First-principles data

B1 PbSe (110) (13.2 Å thick film) was studied in r²SCAN+rVV10, where its electron affinity equals 3.64 eV. When PbSe (Fm-3m) is measured, the electron affinity is 4.2 eV.

Within optB88-vdW, a gallium substitutional on aluminum in AlFe2Mn (Immm) (biaxial ε∥ = +0.75% in (100) ({110} in cubic indices), 1/8 substitution) is found to have a calculated gap between filled and empty levels of 0.000 eV.

Within GGA-PBE, Nb substituting for Ti in Hf2TiC3 (P-3m1) (1 in 4) is found to have a density of states within about 0.4 eV of the Fermi level of 0.177 states/eV per atom.

Within GGA-PBE, the (010) surface of Na4SbVAs4 (I222) (10.5 Å film) is found to have a calculated band gap of 0.00 eV.